Crystal & Symmetry & Case & Theory & Remark & Result \\
\hline
amorphous gallium zinc oxide with an atomic Ga:Zn ratio of 1:2 & - & O atom (bonded to 1 Ga and 2 Zn; 2.75 Å from the defect) at interstitial H (charge -1; as H on metal; nearest metals Zn at 1.7 Å, Zn at 1.8 Å, Zn at 2.7 Å, Zn at 3.0 Å and Zn at 3.3 Å) & HSE06 on r²SCAN geometries & such values missed their lab check; a learned potential made the glass; usually not the lowest form at this charge; includes a lasting rearrangement of the glass & ¹⁷O quadrupole coupling constant (C_Q) 4.81 MHz \\
α-alumina & R-3c & Ca-for-Al substitution complexed with the Cu interstitial (Ca_Al–Cu_i), charge -1, spin 1/2, about C3 symmetry, nucleus: Al with 3 O at 1.78 Å and 1 Cu at 2.14 Å, with the most spin & DFT-HSE06 & this charge is never the stable one & ²⁷Al C_Q -13.8 MHz; nuclear quadrupole coupling asymmetry η 0.00; Voronoi atomic spin population ρ 0.297 electrons; N_s↑ − N_s↓ in the atom's PAW sphere 0.125 electrons; site-projected net spin of p character (PAW sphere) 0.092 electrons; integrated d spin density inside the atomic PAW sphere 0.008 electrons \\